DFT results

At the DFT (PBEsol) level, Pb substituting for Ti in Ti2GaN (P63/mmc) (6.25% Pb) shows a density of states within about 0.4 eV of the Fermi level of 0.445 states/eV per atom.